Simulation summary

Q: What does DFT-PBEsol give for W8NbMo [P-1]?
A: The B0 is 304 GPa.